Q: What does optB86b-vdW give for a neutral Rb-site vacancy in Bi3Mg4Rb (space group P4/mmm) (32-atom supercell, elemental reference states) (remark: doubtful: it includes the strain energy of another functional's geometry)?
A: The defect formation energy is 2.41 eV.

Task: estimate the PBEsol result for Mo2NbPt2W3 (space group I2_12_12_1).
Answer: mass per unit volume 16.43 g/cm³, average distance from each atom to its closest neighbor 2.761 Å, cell parameter a 5.629 Å, b lattice parameter 5.629 Å, lattice constant c 15.64 Å and average nearest-neighbor distance around Mo (CN = 12) 2.793 Å

Task: estimate the optPBE-vdW result for Pb substituting for Ge (site 1 of 3) in Sn4Ge3Si3 (space group Cm) (1 in 9).
Answer: DOS within ~0.4 eV of EF 0.147 states/eV per atom

Q: What does r2SCAN-L give for a N-for-O substitution in Li3Nb4O12Sr (space group Im-3) (on 1 of 24 sublattice sites)?
A: The DOS within ~0.4 eV of EF is 0.115 states/eV per atom.

Task: estimate the HSE06 result for a neutral F interstitial defect in Ge12SiSn3 (space group P3m1) (48-atom supercell, elemental reference states) (remark: doubtful: it includes the strain energy of another functional's geometry).
Answer: defect formation energy -2.24 eV

Q: What does r2SCAN give for a (100)-oriented Al2As3Ga surface (space group Pmn2_1) (6.0 Å thick)?
A: The E_surf is 0.86 J m-2.

Task: estimate the WC result for Ti5Ni3 (space group Im-3m) (remark: doubtful: the average over energy may be far from the value at the Fermi level itself, and can even change the other way).
Answer: DOS within ~0.4 eV of EF 1.502 states/eV per atom

Task: estimate the PBEsol result for Pt substituting for Co in TiCoNiZn (space group F-43m) (1 in 8).
Answer: DOS within ~0.4 eV of EF 0.771 states/eV per atom

Q: What does r2SCAN+D3(BJ) give for a sheet of S2SnTe2Zr (space group Pm) (1 ML) (remark: doubtful)?
A: The work function Φ is 5.57 eV.

Q: What does HSE06 give for the (010) surface of ScIn2N3 (space group Immm) (9.3 Å film)?
A: The average distance from each atom to its closest neighbor is 2.259 Å, the film thickness (nucleus to nucleus) is 6.947 Å and the shortest interatomic contact is 2.166 Å.

Q: What does optB88-vdW give for a (010)-oriented Ge2IrPd surface (space group Pmn2_1) (11.1 Å thick)?
A: The computed VBM–CBM gap is 0.00 eV.

Task: estimate the TASK result for CdPb4S3Se2 (space group I4mm).
Answer: harmonic mean of the directional hole effective masses 0.289 m0

Task: estimate the HSE06 result for a (10-10)-oriented InPdTi surface (space group P6_3/mmc) (12.0 Å thick).
Answer: DOS within ~0.2 eV of EF 0.644 states/eV per atom

Q: What does r2SCAN give for Cu2BiO3 (space group P21/c)?
A: The ΔHf is -0.83 eV per atom.

Q: What does MS1 give for a (11-20) film of titanium monoselenide (~8 Å thick, outermost Se replaced by S)?
A: The work function Φ is 3.28 eV.

Task: estimate the r2SCAN+D3(BJ) result for a sheet of Hf3S8Sn (space group P2/m) (1 ML).
Answer: cleaving energy 0.32 J m-2